{"formula": "InGaZnO₄ quenched into the amorphous state at 3 K ps⁻¹", "case": "Ga atom (bonded to 5 O; to 4 O without the defect; 2.66 Å from the defect) at interstitial H (charge -1; as a hydroxyl; nearest metals Zn at 2.5 Å, Zn at 2.6 Å, Ga at 2.7 Å, Zn at 2.8 Å and Ga at 3.2 Å)", "xc": "LAK on r²SCAN geometries", "remark": "such values missed their lab check; a learned potential made the glass; metals trap two of the electrons, and in HSE06 such forms are almost never as stable as charge +1; includes a lasting rearrangement of the glass", "NQCC C_Q for Ga-71 [MHz]": -6.2}